Simulation summary

At the hybrid DFT (HSE06) level, C substituting for O (next to 3 Al) in MgAl2O4 [Cmcm] (2.5% C) shows an a of 2.790 angstrom, a lattice constant b of 9.173 angstrom, a unit-cell parameter c of 9.375 angstrom, an average distance from the impurity site to the 3 nearest atoms of 2.039 angstrom and a relative change in volume per atom of 0.951 %.